First-principles data

formula & space group & theory & ΔE$_{f}$ [eV per atom] \\
\hline
Al$_{3}$Ru & P6$_{3}$/mmc & GGA-PBEsol & -0.51 \\
MgCdHg2S4 & P4mm & GGA-PBEsol & -0.50 \\